DFT results

| crystal | symmetry | theory | volume [Å³ per atom] |
|---|---|---|---|
| Y4Sb3Se | Cmmm | r2SCAN | 28.5 |